First-principles data

We ran r²SCAN on Ag6AuIn in P-6m2, No. 187 and found that its states at the Fermi level per eV per atom of its element (Ag 4d) is 0.039, its states at the Fermi level per eV per atom of its element (Au 5d) is 0.061, its states at the Fermi level per eV per atom of its element (In 5s) is 0.076 and its states at the Fermi level per eV per atom of its element (In 5p) is 0.52.

We ran r²SCAN on FrRb2Ga9 in I-4m2, No. 119 and found that its energy above hull is 6 meV/atom, its density is 5.56 g/cm³ and its formation energy with spin-orbit coupling is -0.202 eV/atom.

When Pu2Al3Ge in R-3m is calculated with r²SCAN, the calculated band gap with spin-orbit coupling is 0.00 eV.

We ran r²SCAN on Ti5Mo3 in Pmm2, No. 25 and found that its nearest neighbours (Ti–Mo) is 2.67 Å and its nearest neighbours (Mo–Mo) is 2.70 Å.

When Ta2Nb2Tc in I4/mmm, No. 139 is calculated with r²SCAN, the resistivity times mean free path along worst axis is 12.0 ×10⁻¹⁶ Ω m².

We ran r²SCAN on SrEuTcH6 in F-43m, No. 216 and found that its effective density of valence states at 300 K is 1.6e+21 per cm³, its distance to the next valence band of its spin is 0.00 eV and its distance to the valence top of the other spin is 0.61 eV.

We ran r²SCAN on Sc2ZrGaN in P4/mmm and found that its plasma frequency is 3.75 eV, its rms Fermi velocity is 4.48 ×10⁵ m/s, its resistivity times mean free path is 15.8 ×10⁻¹⁶ Ω m², its lowest plasma frequency is 3.56 eV, its highest plasma frequency is 4.11 eV and its resistivity times mean free path along best axis is 14.0 ×10⁻¹⁶ Ω m².

When Cd2PaPuO8 in Cmmm, No. 65 is calculated with r²SCAN, the mean Bader charge (Cd) is 1.41 e, the mean Bader charge (Pa) is 2.96 e, the mean Bader charge (Pu) is 2.76 e and the mean Bader charge (O) is -1.07 e.

We ran r²SCAN+rVV10 on W3MoTe2Se2S4 in P3m1, No. 156 and found that its colour CIELAB (L*) is 70, its colour CIELAB (a*) is 0.00, its colour CIELAB (b*) is -4 and its colour CIELAB (C*) is 4.

We ran r²SCAN on the 119Sn Mössbauer parameters of YCoSn3 in I4mm, No. 107 and found that its mean isomer shift against CaSnO3 or SnO2 is 2.07 mm/s.

When K3(AsF6)Cl2 in C2/m is calculated with r²SCAN shifted to the HSE06 gap, the onset of direct absorption at 1 per μm is 5.27 eV, the calculated onset above band gap is 0.26 eV, the onset of direct absorption at 10 per μm is 8.35 eV, the direct absorption at 589 nm is 0.00 per μm and the efficiency of an ideal solar cell 0.5 μm thick by direct absorption is 0.0 %.

When CaMgNi in P-62m, No. 189 is calculated with r²SCAN, the states at the Fermi level per eV per atom of its element (Ca 3d) is 0.27 and the states at the Fermi level per eV per atom of its element (Ni 3d) is 0.33.

When KGaPu2Cl8 in P2/m, No. 10 is calculated with r²SCAN+rVV10, the effective density of valence states at 300 K is 2.6e+20 per cm³, the distance to the next valence band of its spin is 0.01 eV and the distance to the valence top of the other spin is 0.78 eV.

When LaYCu2GeSi in P3m1, No. 156 is calculated with r²SCAN, the volume is 20 Å³ per atom.

When K2SmPuTe4 in P2/m, No. 10 is calculated with r²SCAN+rVV10, the electron mass (along b) is 5.5 m_e and the electron mass (at 2° from a) is 13 m_e.

As measured, Co3O4 (Fd-3m) has an ordered moment of 3.25 μB (for Co, 4.2 K, Co2+ site). We ran HSE on Co3O4 in Fd-3m and found that its sizes of the largest moments within atomic spheres (Co) is 2.48 μB.